RbAuF2 (P4/mmm) by DFT-r2SCAN -> crystal density 6.39 g/cm³, ΔE vs. competing phases 69 meV/atom, cohesive energy 3.35 eV per atom
barium nitride (R-3c) by r2SCAN+rVV10 -> crystal density 5.63 g/cm³, cohesive energy 3.82 eV per atom [experiment: Ba3N2 (phase not stated): density 4.783 g/cm³ (298 K)]